Calculated properties

## Ta₅VMo₄ (space group P4/mmm), (110) slab, 6.8 Å film
MACE-MPA-0 (machine-learned potential) results
surface energy: 2.66 J/m²

## VNiP (space group P6̄2m), Fe-for-Ni substitution, 1 in 9
rev-vdW-DF2 results
remark: doubtful: the average over energy may be far from the value at the Fermi level itself, and can even change the other way
density of states within about 0.4 eV of the Fermi level: 0.948 states/eV per atom

## MnFe₃Ni₂ (space group P4mm), (110) slab, 6.0 Å film
r²SCAN results
net magnetic moment: 2.39 μB per atom

## TiB (space group Cmcm), (100) slab, 8.1 Å film
HSEsol results
work function: 3.86 eV

## Sc₂Rh₅B₂Si (space group P4/mbm), N-for-B substitution, 1 in 8
HSE results
density of states within about 0.4 eV of the Fermi level: 0.208 states/eV per atom

## CsCuSe (space group Cmcm)
GGA-PBEsol results
elastic Debye temperature: 122.4 K

## PtNb₂Se₆ (space group C2/m), neutral Se vacancy defect (site 1 of 3), 27-atom cell
rMS-RPBEl results
density of states within about 0.4 eV of the Fermi level: 0.310 states/eV per atom

## Ti₂RuAu (space group P4/mmm)
r2SCAN+SOC results
volume: 15.7 Å³ per atom

## A15 V₃Au (space group Pm3̄n), Mo-for-Au substitution, 1 in 8
MS1 results
remark: doubtful: it includes the strain energy of another functional's geometry
substitution energy: 0.15 eV

## RbTiSe2 (space group C2/c), (001) surface, 5.5 Å film
HSE results
net magnetic moment: 0.25 μB per atom

## BaPbZr₂O₆ (space group Cm), S-for-O substitution (site 4 of 4), 1 in 18
MACE-MPA-0+D3(BJ) (machine-learned potential) results
remark: doubtful
substitution energy: 3.31 eV

## Ta₂Al, film with its surfaces parallel to the (101) planes, about 10 Å thick, with Ga for the outermost Al
r²SCAN results
density of states within about 0.2 eV of the Fermi level: 0.747 states/eV per atom

## Mg₂Hf₂ZnCd₃ (space group Fmmm)
r²SCAN results
volume: 19.9 Å³ per atom

## NbFeNiGa (space group I-4m2)
GGA-PBEsol results
formation energy: -0.29 eV per atom

## CaY₂AlO (space group P4/mmm), neutral Y on the Al site, 30-atom cell
HISS results
density of states within about 0.4 eV of the Fermi level: 0.473 states/eV per atom

## Mg₂YAu (space group Cmcm)
HSE results
density of states within about 0.2 eV of the Fermi level: 0.505 states/eV per atom

## Pt₈In₂P (space group Cmmm), Ga-for-In substitution, 1 in 6
vdW-DF2 results
remark: doubtful: it includes the strain energy of another functional's geometry
substitution energy: 0.02 eV

## TiTe (space group P4/nmm), isolated sheet, 1 layer
HISS results
density of states within about 0.2 eV of the Fermi level: 0.489 states/eV per atom

## La₂CoAg (space group P2₁/m), (010) slab, 4.5 Å film
r²SCAN results
mean distance to the nearest neighbour: 2.504 Å
distance between the film's outermost nuclei: 2.615 Å
shortest distance between two atoms: 2.251 Å

## Sr2Ag3ZnAl4 (space group P-4m2), Pb substituting for Al (site 1 of 3), 12.5% Pb
GGA-PBEsol results
density of states within about 0.4 eV of the Fermi level: 0.459 states/eV per atom

## MnFe₂Co₂ (space group Fmmm)
GGA-PBEsol results
volume: 10.7 Å³ per atom

## CdHg2Zn2Se5 (space group R3m), (11-20) surface, 6.3 Å film
r²SCAN results
surface energy: 0.29 J/m²

## Ba₂IrCuS₆ (space group I4/m)
MACE-MPA-0 (machine-learned potential) results
formation energy: -0.88 eV per atom

## RuPtNi₂Al₂ (space group P4mm), (110) slab, 7.9 Å film
HSE results
remark: doubtful: it includes the strain energy of another functional's geometry
surface energy: 1.87 J/m²